hybrid DFT (HSE06) run on K3InBr4 (I4/mmm, #139), neutral bromine vacancy (V_Br) (next to 1 In and 5 K), 32-atom host supercell finished: mean outward shift of the defect site's first shell of neighbours = -0.044 Å, largest shift of a host atom = 0.548 Å
hybrid DFT (HSE06) run on inverse Heusler Fe2NiGa(110), thickness t = 6.0 Å finished: density of states within about 0.2 eV of the Fermi level = 0.280 states/eV per atom, largest spin moment on one atom = 3.303 μB